{"compound": "ZnCl2", "space_group": "Fd-3m, no. 227", "method": "DFT-r2SCAN", "theoretical band gap [eV]": 4.88}